PBEsol gives Mn3N in P6322 ((10-10) in-plane biaxial strain of +0.8%) a volume per atom of 9.5 Å^3/atom.